Task: estimate the PBEsol result for orthorhombic BaZn2Si2O7 (No. 63) ([100]–[001] shear strain: +3%).
Answer: direction-averaged hole mass mh (harmonic mean) 2.522 m0, optical transition energy (median) 10.79 eV, energy difference ΔE with respect to the unstrained lattice 1.980 meV atom⁻¹ and shear stress τ 1.506 GPa